DFT results

crystal & case & functional & remark & result \\
\hline
bilayer of α-In2Se3-type Ga2S3 (fourfold side up) on α-In2Se3-type Ga2S3 (fourfold side down) sliding from AbBcA BcAaB to AbBcA CaBbC stacking & anion positions in capital letters, lowest atomic plane first & r2SCAN+rVV10 & not checked against measurements; a change to the β form may be easier than sliding & sliding barrier (out of AbBcA BcAaB stacking) 17.03 meV per unit cell; sliding barrier per area (out of AbBcA BcAaB stacking) 1.523 meV/Å²; sliding barrier (out of AbBcA CaBbC stacking) 12.89 meV per unit cell \\
a bilayer of α-In2Se3 (fourfold side down) on α-In2Se3 (fourfold side up) sliding from AcBbA BcCaB to AcBbA CaAbC stacking & at -4% biaxial strain, sites lettered from the bottom, anions in capitals & DFT (LDA) & not checked against measurements; a layer's own planes slip at some shifts, so it may keep its form only by symmetry; a change to the β form may be easier than sliding & energy barrier to lateral sliding of the layers 16.08 meV per unit cell; energy barrier per unit area for interlayer sliding 1.271 meV/Å^2 \\